Calculated properties

r²SCAN run on Mg-decorated (21-31) twin boundary in hcp Ru, solute at the Ru site with the most free volume, 1 atom per 0.93 nm² (remark: this method missed its lab check) finished: segregation energy from a substitutional site in bulk Ru (negative if bound) = -0.77 eV